Co on the Al site (Co(Al)) in wurtzite AlN (charge state 0, 4 unpaired spins, defect concentration 1e20 cm⁻³, isotropic average) was studied in HSE06 (partly with r2SCAN force constants) + T-matrix and Boltzmann transport (remark: the same calculation in r2SCAN missed its lab check; leaves out scattering by the defect's spin or reorientation), where its phonon thermal conductivity at 300 K with the defect's mass mismatch but unchanged force constants equals 217 W/mK and its κ_lat at 300 K with the defect modeled as a pure force-constant perturbation equals 251 W/mK.

Within detailed balance with unit sticking on optB88-vdW//rev-vdW-DF2, Cl* on Si-terminated CoSi2(111) (* = surface-bound atom) (remark: the same calculation in rev-vdW-DF2 missed its lab check on binding energies) is found to have a desorption rate constant at 200 °C, log10(k/s⁻¹) of -18.8, a desorption rate constant at 300 °C, log10(k/s⁻¹) of -13.1 and a desorption rate constant at 400 °C, log10(k/s⁻¹) of -9.0.